Simulation summary

MgY2CoO6 in R-3 / DFT (PBEsol) / min. optical phonon freq. at Γ (imag. as negative): 100.4 cm-1
Al2VO5 in Cmcm, (001) surface, 4.8 Å film / N12 / magnetization M: 0.1 μB per atom
hexagonal Rh₂Mg in P6₃/mmc, hexagonal, (101̄0) face, 13.2 Å thick layer / r2SCAN+rVV10 / work function Φ: 4.1 eV
TiV5Sb2 in P-4m2, neutral Sb-on-Ti antisite, 32-atom cell, from the pure elements / r2SCAN+SOC (remark: doubtful: it includes the strain energy of another functional's geometry) / formation enthalpy: 2.8 eV
Cd3Hg2S2Te3 in R3m / DFT (r2SCAN) / mean atomic volume: 31 Å3/atom
tetragonal In₄ZnPd in P4/mmm, tetragonal, (101) face, 11.1 Å thick layer / EV93 / work function Φ: 3.5 eV
monoclinic InAu₃Y₃Mg₂ in Cm, monoclinic / DFT (r2SCAN) / lattice constant a: 7.652 angstrom / unit-cell edge length b: 13.10 angstrom / c-axis lattice parameter: 4.071 angstrom
TiV2Si6 in C222, Cr substituting for V, 1 in 8 / r2SCAN+rVV10 / density of states within about 0.4 eV of the Fermi energy: 0.362 states/eV per atom
monoclinic CoRu₂Sc₃ in C2/m, monoclinic, Fe-on-Ru substitution, 1 in every 8 substituted / r2SCAN+rVV10 (remark: doubtful: it includes the strain energy of another functional's geometry) / substitutional energy: 0.8 eV
monoclinic Cu₂UBa₂S₅ in C2/m, monoclinic, neutral S vacancy (site 3 of 3), cell size N_atoms = 30 / HISS / calculated largest energy gap near the Fermi level: 0.661 eV / calculated occupied-unoccupied gap: 0.661 eV / net spin magnetic moment per cell: 6 Bohr magnetons / maximum atom-resolved spin moment: 1.883 Bohr magnetons
rhombohedral CdSbO₃ in R3, rhombohedral / SevenNet-l3i5 (machine-learned potential) / mean atomic volume: 14 Å3/atom
SnLi₂K₂Te₄, (110) surface slab, approximately 9 Å thick, indexed in the ordered unit cell, with Se on the outermost Te sites / TM / electron affinity (EA): 3.8 eV
La2Au in Pnma, (001) surface, 4.7 Å film / PET-OMAD-S (machine-learned potential) / surface formation energy: 0.8 J/m2
tetragonal Pt₁₂Mn₃Hf in P4/mmm, tetragonal / r2SCAN+rVV10 / density of states within about 0.4 eV of the Fermi energy: 0.638 states/eV per atom / spin polarization P close to the Fermi level: 17.62 % / maximum atom-resolved spin moment: 4.180 Bohr magnetons
tetragonal Cu₂YO₄ in I4₁/a, tetragonal / MGGAC / magnetization M: 0.1 μB per atom
tetragonal AlGaCu₂Te₄ in I4̄2m, tetragonal, neutral Al vacancy, 32-atom supercell, elemental reference states / DFT (r2SCAN) (remark: doubtful) / formation enthalpy: 2.1 eV
tetragonal GaNi₆W in P4/mmm, tetragonal / MS0 / density of states within about 0.4 eV of the Fermi energy: 0.748 states/eV per atom
hexagonal Ga₃PtMg₃Ge₂ in P6̄2m, hexagonal / hybrid DFT (HSE06) / ΔEf: -0.4 eV/atom
hexagonal Ga₅InSr₅ in P6̄m2, hexagonal / DFT (r2SCAN) / lattice constant a: 5.836 angstrom / c-axis lattice parameter: 10.48 angstrom
MoIrAl in Imma / GAM / min. optical phonon freq. at Γ (imag. as negative): -69.35 cm-1
cubic NbBaO₃, Gd-on-Ba substitution, 1 in every 8 substituted / DFT (PBEsol) / lattice constant a: 4.067 angstrom / relative change in mean atomic volume: -0.439 %
CuNiTe, (001) surface slab, ca. 12 Å thick, in the ordered crystal's own setting / DFT (PBEsol) / work function Φ: 4.3 eV
Sn6Ge7Si3 in Pm, neutral Si interstitial, 32-atom cell, from the pure elements / DFT (PBEsol) / formation enthalpy: 1.3 eV
hexagonal SnBr₂ in P6₃/m, hexagonal, (101̄0) face, 14.3 Å thick layer / DFT (r2SCAN) / electron affinity (EA): 3.5 eV